r2SCAN meta-GGA run on tetragonal Al6PdMg (P4/mmm, tetragonal) finished: bulk modulus = 81 GPa
r2SCAN meta-GGA run on orthorhombic Fe3Mn5 (Cmmm, orthorhombic) finished: bulk modulus = 120 GPa